Simulation summary

Task: estimate the GLLB-SC result for rock-salt barium sulphide.
Answer: average electron effective mass 0.47 mₑ

Q: What does PBEsol give for Li2ClF (space group P4/mmm)?
A: The average electron effective mass is 0.53 mₑ.

Q: What does revPBE give for CsSbF6 (space group R-3)?
A: The average electron effective mass is 0.94 mₑ.

Q: What does PBE give for zinc-blende indium(III) phosphide (+2.4% uniaxial strain along [110], other dimensions held) (remark: doubtful: the gap is so narrow that the bands may be inverted)?
A: The average electron effective mass is 0.03 mₑ.
Experiment gives unstrained InP (cubic, F-43m) an electron mass of 0.08 m_e.

Task: estimate the GLLB-SC result for zinc-blende CdS (space group F-43m) (-2.25% biaxial strain in the (111) plane).
Answer: average electron effective mass 0.17 mₑ
When unstrained CdS (wurtzite, zincblende) is measured, the electron mass is 0.21 m_e (300 K).

Task: estimate the PBEsol result for alpha-beryllium sulphate (-2.4% biaxial strain in the (001) plane).
Answer: average electron effective mass 0.61 mₑ

Q: What does r2SCAN give for GeSi3 (space group P3m1)?
A: The average electron effective mass is 0.28 mₑ.

Q: What does PBE give for tetragonal Al$_{3}$PAs$_{2}$ (space group I$\bar{4}$m2) (remark: doubtful)?
A: The average electron effective mass is 0.32 mₑ.

Task: estimate the revPBE result for rock-salt strontium selenide (-1.6% uniaxial strain along [110]) (remark: doubtful).
Answer: average electron effective mass 0.41 mₑ

Task: estimate the PBE result for ZrSiC2 (space group R3m) (+2.25% uniaxial strain along [0001]).
Answer: average electron effective mass 0.49 mₑ

Q: What does PBE give for antifluorite lithium selenide (space group Fm$\bar{3}$m) (+1.6% uniaxial strain along [001])?
A: The average electron effective mass is 0.38 mₑ.

Task: estimate the PBE+D3(BJ) result for magnesium aluminum oxide spinel (space group Fd$\bar{3}$m).
Answer: average electron effective mass 0.38 mₑ